{"formula": "Fm-3m CaS(100) on F-43m BeTe(100)", "xc": "r2SCAN+rVV10", "W_sep [J/m²]": 0.934, "shortest film–substrate distance [Å]": 2.08, "interface dipole Δ [eV]": -2.44}
{"formula": "Zn2PN3(100) (Cmc2_1) covered by ZrO2(210) (Pca2_1)", "xc": "r2SCAN+rVV10", "W_sep [J/m²]": 1.90, "shortest film–substrate distance [Å]": 1.94, "interface dipole Δ [eV]": -0.386}
{"formula": "SrN2O6(110) (Pa-3) covered by CdF2(110) (Fm-3m)", "xc": "r2SCAN+rVV10", "W_sep [J/m²]": 0.641, "shortest film–substrate distance [Å]": 2.28, "interface dipole Δ [eV]": -0.693}
{"formula": "MgAl2C2(0001) (P-3m1) covered by TiB(001) (Pnma)", "xc": "r2SCAN+rVV10", "remark": "this method failed a lab check: work of separation", "W_sep [J/m²]": 2.79}
{"formula": "rhombohedral hafnium tantalum carbide (HfTaC2)", "sg": "R-3m", "case": "partner: Al(001)", "xc": "r2SCAN+rVV10", "work of adhesion to Al(001) (r2SCAN+rVV10) [J/m²]": 1.78, "r2SCAN+rVV10 wetting ratio with Al(001)": 0.73, "interface energy with Al(001) (r2SCAN+rVV10) [J/m²]": 1.52}
{"formula": "ZrO2(110) (P2_1/c) covered by Ag(100) (Fm-3m)", "xc": "r2SCAN+rVV10", "remark": "this method failed a lab check: work of separation", "W_sep [J/m²]": 0.930}
{"formula": "SrWO4(001) (I4_1/a) covered by Co2FeAl(100) (Fm-3m)", "xc": "r2SCAN+rVV10", "remark": "this method failed a lab check: work of separation", "W_sep [J/m²]": 0.899}
{"formula": "Au3Pt on an a-HfSiO4 substrate", "xc": "DFT (r2SCAN)", "remark": "a learned potential made the glass", "vacuum work function of the separated metal slab [eV]": 5.27, "unrelaxed W_sep [J/m²]": 0.381}